DFT results

Compound & Space group & Case & Method & Remark & Largest shift of a host atom [Å] \\
\hline
LiVF6 & C2/m & neutral interstitial helium atom, 32-atom cell & r²SCAN & - & 0.159 \\
Sr4Au2N & I4/mmm & neutral strontium monovacancy (10-fold site), 35-atom cell & r²SCAN & - & 0.304 \\
Y8CoIn3 & P63mc & neutral interstitial oxygen atom, 24-atom cell & r²SCAN & - & 0.334 \\
ScRh3B & Pm-3m & neutral rhodium interstitial, 35-atom cell & r²SCAN & - & 1.219 \\
Ca2SnS4 & Ama2 & neutral S vacancy (site 3 of 3), 28-atom cell & HSE06 & - & 0.562 \\
Sr2CoNbO6 & Fm-3m & neutral oxygen interstitial, 40-atom cell & r²SCAN & - & 0.507 \\
TaIrSi & Pnma & neutral interstitial carbon atom, 24-atom cell & r²SCAN & - & 0.153 \\
RbAuF6 & R-3 & neutral fluorine interstitial, 24-atom cell & HSE06 & - & 0.565 \\
Au8In3 & C2/m & neutral interstitial hydrogen atom, 33-atom cell & r²SCAN & - & 0.213 \\
Ba2MgSeO6 & Fm-3m & neutral oxygen monovacancy, 40-atom cell & r²SCAN & - & 0.264 \\
SiGe & P1 & neutral silicon monovacancy (site 1 of 7), 28-atom cell & r²SCAN & - & 1.907 \\
CaLa2Si2 & P4/mbm & neutral B interstitial, 30-atom cell & r²SCAN & - & 0.355 \\
MgCd5S4Te2 & Cm & neutral tellurium interstitial, 36-atom cell & r²SCAN & - & 1.296 \\
Cr3GaTiSe8 & R3m & neutral Ga interstitial, 26-atom cell & r²SCAN & - & 0.234 \\
Mg2Cd4S3Se3 & P2/m & neutral interstitial fluorine atom, 24-atom cell & r²SCAN & - & 0.810 \\
La4Pt & I4/m & neutral O interstitial, 25-atom cell & r²SCAN & - & 0.369 \\
Ga5AlP4As2 & Cm & neutral phosphorus interstitial, 36-atom cell & r²SCAN & - & 1.153 \\
Ti5Se8 & C2/m & neutral interstitial boron atom, 26-atom cell & r²SCAN & - & 0.256 \\
Ti2PdN & P63/mmc & neutral palladium interstitial, 32-atom cell & r²SCAN & doubtful: a label or description may not fit the structure that was computed & 0.904 \\
CdZn3S3Se & Amm2 & neutral interstitial lithium atom, 32-atom cell & r²SCAN & - & 0.128 \\
Hf4TiCN4 & I4/m & neutral C interstitial, 30-atom cell & r²SCAN & - & 0.636 \\
Sr2LuWO6 & C2/m & neutral strontium interstitial, 30-atom cell & r²SCAN & - & 1.357 \\
Ga3Al5N4P4 & Pm & neutral gallium monovacancy (next to 3 N), 32-atom cell & r²SCAN & - & 0.658 \\
Li2CaHfF8 & I-4 & neutral hafnium interstitial, 24-atom cell & HSE06 & - & 1.265 \\